Q: What does r²SCAN+rVV10 with HSE06 band edges give for delafossite PtCoO$_{2}$(0001) on ferroelectric orthorhombic HfO$_{2}$(210) (remark: this method failed a lab check: a barrier's change between two metals on one substrate)?
A: The electron barrier is 2.53 eV and the hole barrier is 3.51 eV.

Q: What does r²SCAN+rVV10 with HSE06 band edges give for cubic TiN(100) on wurtz-stannite AgCd$_{2}$GaS$_{4}$(100) (remark: this method failed a lab check: a barrier's change between two metals on one substrate)?
A: The electron barrier is 0.836 eV and the hole barrier is 1.39 eV.

Task: estimate the r²SCAN with hybrid band edges result for amorphous Al0.5Sc0.5O1.09N0.27 on 4H-SiC (remark: a learned potential made the glass; this method failed a lab check: barrier for electrons).
Answer: electron barrier 0.570 eV

Task: estimate the r²SCAN with hybrid band edges result for an amorphous P$_{2}$O$_{5}$ gate dielectric on GaN (remark: a learned potential made the glass; this method failed a lab check: barrier for electrons).
Answer: electron barrier 5.25 eV